Fr$_2$OsF$_6$ (P$\bar{3}$m1) by HSE06 hybrid DFT → calculated direct gap E$_g$^dir 2.33 eV
Ca$_8$Ir$_2$Cu (Cm) by r2SCAN meta-GGA → shortest Ca–Ir distance 2.86 Å, shortest Ca–Cu distance 3.13 Å
W2CoRh (P4/mmm) by r2SCAN meta-GGA → plasma frequency ω$_p$ 5.86 eV, root-mean-square Fermi velocity 6.32 ×10⁵ m/s, figure of merit ρ$_{0λ}$ 9.67 ×10⁻¹⁶ Ω m², minimum plasma energy ħω_p 4.34 eV, ħω_p (max) 6.49 eV, product of resistivity and electron mean free path along the most favourable axis 8.22 ×10⁻¹⁶ Ω m²
YRu$_2$Zn$_2$B (P4/mmm) by r2SCAN meta-GGA → plasma frequency ω$_p$ 3.59 eV, root-mean-square Fermi velocity 4.16 ×10⁵ m/s, figure of merit ρ$_{0λ}$ 17.6 ×10⁻¹⁶ Ω m², minimum plasma energy ħω_p 3.32 eV, ħω_p (max) 4.06 eV, product of resistivity and electron mean free path along the most favourable axis 15.3 ×10⁻¹⁶ Ω m²
Cs2I5Ti (I4mm, No. 107) by r²SCAN+U+rVV10 → electron mass m* in the basal (ab) plane 16 m₀
MgAu$_4$Al$_2$ (P6$_3$/mmc) by r2SCAN meta-GGA → interband part of Im ε(ω) at a photon energy of 3 eV 7.7, interband part of Im ε(ω) at a photon energy of 5 eV 3.8
CeCd3 (Fm-3m) by r2SCAN meta-GGA → ε′(633 nm) -3.3, Im(ε) at 633 nm 19
Sr$_2$YMnS$_5$ (Cmc2$_1$) by r2SCAN meta-GGA → net spin moment 0.0 μ_B/atom
Hf$_2$Zr$_3$TaN$_6$ (C2/m) by r2SCAN meta-GGA → mean Bader basin volume V$_{Bader}$ of Hf 10.7 Å³, mean Bader basin volume V$_{Bader}$ of Zr 11.6 Å³, mean Bader basin volume V$_{Bader}$ of Ta 11.8 Å³, mean Bader basin volume V$_{Bader}$ of N 12.0 Å³
Cu$_{10}$Mn$_2$Fe$_3$Sn$_5$S$_{20}$ (I222) by r2SCAN meta-GGA → electron effective mass 2.70 m₀
CsKAu2Se2 (Amm2) by r²SCAN+rVV10 → shortest Au–Se distance 2.43 Å, shortest K–Au distance 3.41 Å, shortest Cs–Se distance 3.49 Å
Co$_2$CrTe$_6$ (R3) by r2SCAN meta-GGA (remark: metallic, and in good metals electrons carry most of the heat) → B/G ratio 2.23, longitudinal speed of sound 3.49 km s⁻¹, speed of sound (transverse waves) 1.85 km s⁻¹, average sound velocity 2.07 km s⁻¹, T$_D$ 215 K, minimum lattice thermal conductivity κ$_{min}$ 0.49 W/m-K
C$_4$H$_9$CdCl$_3$N$_2$O (P2$_1$/c) by r2SCAN meta-GGA → band gap E$_g$ neglecting spin-orbit coupling (r2SCAN) 4.70 eV
La4Hf3O12 (P-1) by r2SCAN meta-GGA → volume per atom 15 Å³/atom
CuAu$_{14}$Sb (Amm2) by r2SCAN meta-GGA → mean atoms-in-molecules (AIM) charge on Cu 0.37 e, mean atoms-in-molecules (AIM) charge on Au -0.07 e, mean atoms-in-molecules (AIM) charge on Sb 0.60 e
La$_2$FeAl$_4$Ge$_2$ (I4/mmm) by r2SCAN meta-GGA (remark: metallic, and in good metals electrons carry most of the heat) → B/G ratio 1.37, longitudinal speed of sound 5.37 km s⁻¹, speed of sound (transverse waves) 3.27 km s⁻¹, average sound velocity 3.61 km s⁻¹, T$_D$ 393 K, minimum lattice thermal conductivity κ$_{min}$ 0.89 W/m-K